Computed values

compound	symmetry	system	theory	remark	result
Ru2VO6	P42/mnm	u: 5.3, j: 0.67, double counting: following, bands: r2scan, kelvin: 600	r²SCAN+DMFT at 600 K with U = 5.3 eV and J = 0.67 eV	-	relative resistivity variation (assumed scattering rate 1/τ → 0.1/τ) 57 %
trigonal Ni2Cr2Ge2O9	P-3c1	temperature: 300	Boltzmann equation in r²SCAN+U	without scattering by spins	orientation-averaged phonon thermal conductivity at T = 300 K from r²SCAN+U Boltzmann transport calculations 22.28 W/mK; lattice thermal conductivity along the least conductive direction at 300 K (r2SCAN+U) 21.5 W/mK; ratio of κph along the most conductive direction to that along the least conductive (300 K, Boltzmann equation, r²SCAN+U) 1.11
monoclinic Cs4Rb2Ti2O7	P21/c	-	r2SCAN meta-GGA	-	net magnetic moment μ 0.00 μ_B/atom
monoclinic Cs2SnTe3	C2/m	-	r²SCAN+rVV10	-	V/N 46.5 Å^3/atom